Calculated properties

Crystal, Symmetry, Method, Computed band gap [eV]
ordered Mg0.2Hg0.4Zn0.4S, Imm2, PBEsol, 1.15
LiNiGa2, Fm-3m, PBEsol, 0.00